{"formula": "InB3Al2N6", "sg": "Cm", "xc": "LDA", "me* [m₀]": 0.45}
{"formula": "Li2ScBiS4", "sg": "C2/m", "xc": "vdW-DF", "remark": "doubtful", "me* [m₀]": 1.23}